First-principles data

SevenNet-0+D3(BJ) (machine-learned potential) gives Rb2LaReN4 (I-4) a formation enthalpy of -0.74 eV/atom.

DFT-PBEsol gives SrCaO2 (P-3m1) (3 + 3 superlattice) a mean atomic volume of 15.2 A^3/atom.

GW (G0W0@r2SCAN) predicts that KBrF (I4/mmm) has a theoretical E_g of 5.29 eV.

SevenNet-0 (machine-learned potential) gives Zr4C3S (Cmmm) a mean atomic volume of 14.2 A^3/atom.

DFT-PBEsol gives titanium dioxide-II (Pbcn) (remark: doubtful: two programs disagree under PBEsol) an optical reflectance for 589 nm light of 26.13 % and an optical extinction coefficient at a wavelength of 193 nm of 1.272.

HISS predicts that Pt2Pd2Ni2AlGa (Pmmm) (m/n superlattice, m = 2, n = 2) (remark: doubtful: the k-mesh, or the interpolation on it, may be too coarse) has a magnetic moment of 0.23 μ_B/atom.

vdW-DF gives dicobalt carbide (Co2C) (Pnnm) an average DOS within approximately ±0.4 eV of the Fermi level of 1.040 states/eV per atom.

DFT-r2SCAN gives Mo2RhCo (Pmmn) a formation enthalpy of 0.01 eV/atom.

DFT-r2SCAN predicts that B2 PdAl (Pm-3m) has an average DOS within approximately ±0.4 eV of the Fermi level of 0.302 states/eV per atom.

DFT-HSE06 gives K2InGaS4 (C2) (m/n superlattice, m = 1, n = 1) a theoretical E_g of 3.73 eV.

DFT-r2SCAN gives Zr2CN (P4/mmm) (m/n superlattice, m = 1, n = 1) a θ_D^el of 733.9 K.

SOGGA11 predicts that La2AuZnGe2 (P-6m2) has a mean atomic volume of 24.4 A^3/atom.

MACE-MPA-0 (machine-learned potential) gives lanthanum lutetium oxide (LaLuO3) (P2/m) (m/n superlattice, m = 1, n = 1) a mean atomic volume of 14.7 A^3/atom.

vdW-DF2 predicts that BaSrAg4Pd2 (C2/m) (m/n superlattice, m = 2, n = 2) (remark: doubtful: it includes the strain energy of another functional's geometry) has a formation enthalpy of -0.41 eV/atom.

Measurements on GeSe2 (amorphous) find an optical gap of 2.2 eV (optical absorption). PBEsol+D3 predicts that germanium diselenide (GeSe2) (I-42d) has a theoretical E_g of 1.60 eV.

DFT-r2SCAN predicts that Nb2V2PdIn (Cmmm) (1 + 1 superlattice) has a theoretical E_g of 0.00 eV.

DFT-PBEsol gives Cr2HfZrTa2C6 (Pmm2) (m/n superlattice, m = 1, n = 1) a crystallographic density D_x of 10.39 g cm⁻³, a mean nearest-neighbour distance of 2.166 Å, a length of lattice vector a of 3.136 Å, a unit-cell edge length b of 4.462 Å, a lattice constant c of 9.229 Å and a Zr–neighbour distance averaged over the 6 closest atoms of 2.253 Å.

DFT (LDA) gives TiAu2 (I4/mmm) an average DOS within approximately ±0.4 eV of the Fermi level of 0.775 states/eV per atom and a maximum atom-resolved spin moment of 0.000 μB.

PBEsol+DMFT gives Sc2MnFeCoAl (P2_1/m) (m/n superlattice, m = 1, n = 1) a largest paramagnetic-state d-shell local moment at long times of 1.416 μB, a maximum equal-time d-shell moment of 2.421 μB and a quasiparticle mass enhancement factor m*/m_b of 2.303.

vdW-DF gives SrGa3Al (I4mm) an average DOS within approximately ±0.4 eV of the Fermi level of 0.245 states/eV per atom.

DFT-r2SCAN predicts that UAuSn (P6_3/mmc) has a formation enthalpy of -0.35 eV/atom.

PET-MAD-S 1.6 (machine-learned potential) predicts that CdPbAsP (P-4) (m/n superlattice, m = 2, n = 2) has a bulk modulus B of 52 GPa.

OFR2 predicts that Sr2CuO3 (Immm) has an average DOS within approximately ±0.4 eV of the Fermi level of 0.125 states/eV per atom.

DFT-PBEsol predicts that BaSrCu2Si4 (Amm2) (1 + 1 superlattice) has a formation enthalpy of -0.37 eV/atom.